DFT results

DFT-PBEsol predicts that the (100) surface of NiCu5 (C2/m) (12.2 Å film) has a N(E) within ~0.2 eV of EF of 0.479 states/eV per atom. DFT (LDA) predicts that a sheet of TiMoS4 (Cm) (1 layer) has a N(E) within ~0.2 eV of EF of 0.559 states/eV per atom.